Computed values

[B3LYP-D4/C-PCM with no outer waters] aqueous [TiO(OH)3]⁻, tetrahedral, singlet: Ti–O(oxo) bond distance = 1.677 angstrom, Ti–OH bond length = 1.888 angstrom